DFT results

r2SCAN+rVV10 run on pristine monoclinic HfO₂(1̄11) slab after swapping 0.8 O atoms per nm² for 2 Cl atoms each, surface area of 1.31 nm² per cell finished: mean Bader charge (added Cl bonded to 2 Hf) = -0.71 e, mean Cl-Hf bond length (added Cl bonded to 2 Hf) = 2.679 Å
r2SCAN+rVV10 run on wurtzite-phase ZnO(0001), hydroxylated at 5.6 bridging OH per nm², with a subsequently adsorbed load of 3.7 HF per nm², surface area of 1.08 nm² per cell (remark: a rebuilt layer, which a real surface needn't reach; the polar slab has an unscreened field) finished: mean Bader charge (added F bonded to 1 Zn) = -0.79 e, mean F-Zn bond length (added F bonded to 1 Zn) = 1.937 Å